{"compound": "NaAlGeO4", "space_group": "I-4", "method": "HSE06 hybrid DFT", "formation energy [eV/atom]": -2.31}
{"compound": "RbSr2NCl2", "space_group": "No. 164", "method": "r²SCAN+rVV10", "shear modulus [GPa]": 25, "Young's modulus [GPa]": 62}
{"compound": "TiNb2C3", "space_group": "No. 71", "method": "r2SCAN meta-GGA", "density [g/cm³]": 6.85, "energy above competing phases [meV/atom]": -5, "cohesive energy [eV/atom]": 7.50, "states at Fermi level [per eV per atom]": 0.32}
{"compound": "Ti2MoTe2S4", "space_group": "P21/m", "method": "r²SCAN+rVV10", "formation energy [eV/atom]": -1.10}
{"compound": "Zr3Ru4Bi(110) surface", "space_group": "No. 229", "system": "slab: large", "method": "RPBE", "adsorption energy of H by RPBE [eV]": -0.87, "adsorption energy of N by RPBE [eV]": -1.19, "adsorption energy of H less that of N by RPBE [eV]": 0.32}
{"compound": "Cs7MgTe5F23", "space_group": "No. 2", "method": "HSE06 hybrid DFT", "computed least direct gap [eV]": 2.81}
{"compound": "CdSb2O6", "space_group": "P321", "system": "(10-11) surface", "method": "r2SCAN meta-GGA", "remark": "may be polar", "surface energy [J/m2]": 1.25}
{"compound": "Ba4Ag3Si20(211) surface", "space_group": "No. 223", "method": "r2SCAN meta-GGA", "surface energy [J/m2]": 0.88}
{"compound": "rock-salt lanthanum monoxide(311) surface", "space_group": "No. 225", "method": "r2SCAN meta-GGA", "work function [eV]": 2.44}
{"compound": "HgZnAs2P2", "space_group": "P21/c", "method": "the study of doping limits (r²SCAN, against HSE06's band edges)", "p-type doping limit above the valence-band top [eV]": -0.36}
{"compound": "Ba4TiBi4(001) surface", "space_group": "No. 15", "method": "r²SCAN+rVV10", "surface energy [J/m2]": 0.56}
{"compound": "TaNb(201) surface", "space_group": "No. 131", "method": "r2SCAN meta-GGA", "surface energy [J/m2]": 2.44}
{"compound": "Ga7As3O18", "space_group": "No. 10", "method": "r²SCAN+rVV10", "formation energy [eV/atom]": -1.81}
{"compound": "In4GaAs5", "space_group": "No. 160", "method": "HSEsol", "volume [Å³/atom]": 26.6}
{"compound": "K3NaZn12O14", "space_group": "Pm", "method": "r²SCAN+rVV10", "formation energy [eV/atom]": -1.58}
{"compound": "Mo3As4", "space_group": "No. 176", "method": "r²SCAN+rVV10", "computed band gap [eV]": 0.00}
{"compound": "Bi4GeTe4", "space_group": "No. 164", "method": "rev-vdW-DF2", "net magnetic moment [μB/atom]": 0.00}
{"compound": "SiB4O8", "space_group": "I-4", "method": "HSE06 hybrid DFT", "computed band gap [eV]": 7.58}
{"compound": "Cs2Rb3Na2Ag8V5O20", "space_group": "No. 121", "method": "HSE06 hybrid DFT", "computed band gap [eV]": 2.97}
{"compound": "Mg3Be8Al6GeSiN16", "space_group": "P3m1", "method": "HSE06 hybrid DFT", "computed band gap [eV]": 4.17}
{"compound": "cadmium(II) oxalate (CdC2O4)", "space_group": "No. 14", "method": "r²SCAN+rVV10", "bulk modulus [GPa]": 61}
{"compound": "Ca3Sn2As2Se2", "space_group": "No. 166", "method": "r²SCAN+rVV10", "volume [Å³/atom]": 26.4}
{"compound": "cubic trimagnesium dinitride", "system": "lithium atom occupying a magnesium lattice site", "method": "the study of a defect (r²SCAN, against HSE06's band edges, with one trapped carrier's self-interaction removed)", "defect's formation energy in mid-gap, under the growth that favours it [eV]": 1.43}
{"compound": "titanium niobate (TiNb2O7)", "space_group": "No. 2", "method": "r2SCAN meta-GGA", "volume [Å³/atom]": 13.3}